First-principles data

## h-boron nitride, (C_N–B_N) defect complex, at the measured lattice, charge 0, spin 1/2, about C1 symmetry, nucleus: B with 1 N at 1.38 Å, 1 C at 1.50 Å and 1 B at 1.59 Å, 1.59 Å from the atom with the most spin
r²SCAN on HSE06 geometries results
quadrupole coupling eQVzz/h of ¹¹B: -3.31 MHz
net spin on the atom (in its Voronoi cell): 0.106 electrons